Calculated properties

monoclinic HfO2, Ti_Hf-C_O, charge +1, spin 1/2, on the O site with 3 Hf at a mean 2.08 Å, about C1 symmetry, nucleus: Ti with 1 C at 1.96 Å and 6 O at 1.99 to 2.23 Å, part of the defect, 1.96 Å from the atom with the most spin / HSE06 (remark: this charge is never the stable one) / net spin on the atom (in its Voronoi cell) 0.085 electrons / net s spin on the atom (in its PAW sphere) 0.001 electrons / net p spin on the atom (in its PAW sphere) 0.003 electrons / net d spin on the atom (in its PAW sphere) 0.073 electrons
4H-SiC, N_C-Cl_C, 4H polytype, charge -1, spin 1/2, on the hexagonal site of C and the hexagonal site of C, about C1 symmetry, nucleus: Si with 3 C at 1.83 to 1.84 Å and 1 Cl at 2.43 Å, with the most spin / r2SCAN on HSE06 geometries / net spin on the atom (in its Voronoi cell) 0.299 electrons